Simulation summary

r2SCAN+D3(BJ)-ATM predicts that KNaTeBr2Cl4 (space group C2) has a maximum zone-centre vibrational frequency of the computational cell of 266.5 cm^-1 and a ΔH_mix relative to KNaTeBr6 (P312) and KNaTeCl6 (P312) of -1.222 meV/atom.